compound, space group, case, method, remark, aluminum-27 nuclear quadrupole coupling eQV_zz/h [MHz], spin-up minus spin-down electron count in the atom's Voronoi cell [electrons]
α-Al2O3, -, "Ge-C pair (GeAl–CO), charge 0, spin 1/2, about C1 symmetry, nucleus: Al with 5 O at 1.88 to 2.03 Å and 1 C at 1.91 Å, 1.91 Å from the atom with the most spin", PBEsol on HSE06 geometries, -, -12.9, 0.011
AlN, -, "vacancy-B pair (VN–BAl), charge 0, spin 1/2, about Cs symmetry, nucleus: Al with 4 N at 1.88 to 1.94 Å, 3.01 Å from the atom with the most spin", r2SCAN on HSE06 geometries, -, 3.06, 0.007
monoclinic HfO2, P21/c, "Al on Hf's site next to S on O's site, charge 0, spin 1/2, on the O site with 3 Hf at a mean 2.08 Å, about C1 symmetry, nucleus: Al with 4 O at 1.76 to 2.09 Å and 1 S at 2.25 Å, part of the defect, 2.25 Å from the atom with the most spin", r2SCAN on HSE06 geometries, this charge is never the stable one, -7.14, -0.003